Calculated properties

compound; symmetry; functional; lattice parameter a [Å]; c-axis length [Å]; crystal density [g/cm³]; average nearest-neighbor distance ⟨dNN⟩ [Å]
Ag₂CuSn; P3m1, trigonal; PBE; 3.079; 9.092; 8.855; 2.789